First-principles data

* NaZn5V5O21S (P1, No. 1): r²SCANh enthalpy of formation -2.15 eV/atom
* YCuThTe4 (P2/m): r²SCAN+D4 enthalpy of formation -1.19 eV/atom
* LiMg3InO5 (Cm): r²SCAN+rVV10 enthalpy of formation -2.60 eV/atom
* Mo16Ta2H3Te24 (P-1, No. 2): r2SCAN meta-GGA enthalpy of formation -0.30 eV/atom
* Cu15BeB16PSe31 (P1): r²SCANh enthalpy of formation -0.23 eV/atom
* TaTi47Hf15Si (Pm, No. 6): r2SCAN meta-GGA enthalpy of formation 0.01 eV/atom
* InPt4Mg (I4/mmm, No. 139): DFT (PBEsol) enthalpy of formation -0.48 eV/atom
* Hf2Rb4B7N7F12 (P3, No. 143): r2SCAN meta-GGA enthalpy of formation -2.65 eV/atom
* MoTi15Pb8O40 (Cm, No. 8): r²SCANh enthalpy of formation -2.75 eV/atom
* Os2Lu2O7 pyrochlore: r2SCAN meta-GGA enthalpy of formation -2.33 eV/atom
* FeCr3 (P4/mmm, No. 123): r2SCAN meta-GGA enthalpy of formation 0.24 eV/atom
* Ni3Pt (P2/m): r2SCAN meta-GGA enthalpy of formation -0.04 eV/atom
* Y2BiSb (P4/mmm): r2SCAN meta-GGA enthalpy of formation -1.26 eV/atom
* BaInI3 (P21/c): r2SCAN meta-GGA enthalpy of formation -1.44 eV/atom
* low-temperature orthorhombic CuLa2O4: r2SCAN meta-GGA enthalpy of formation -2.85 eV/atom
* Mg3Zn8SnTe12 (P1): HSEsol enthalpy of formation -0.61 eV/atom
* Rh2Zr (Pnma, No. 62): r2SCAN meta-GGA enthalpy of formation -0.80 eV/atom
* NbIn23Sb8S48 (Pm, No. 6): HSEsol enthalpy of formation -0.57 eV/atom
* ZrS (P4/nmm, No. 129): r2SCAN meta-GGA enthalpy of formation -1.66 eV/atom
* Cs6K6Ge8Ta6Si4O45 (C2, No. 5): r2SCAN meta-GGA enthalpy of formation -2.47 eV/atom
* MgSrSbF (R-3m, No. 166): r²SCAN+rVV10 enthalpy of formation -2.09 eV/atom
* Bi2Pd15Ca3 (P4/mmm, No. 123): r2SCAN meta-GGA enthalpy of formation -0.41 eV/atom
* SbBF8 (Cmcm, No. 63): r²SCAN+rVV10 enthalpy of formation -2.63 eV/atom
* CdGeN2 (I-42d, No. 122): r2SCAN meta-GGA enthalpy of formation -0.10 eV/atom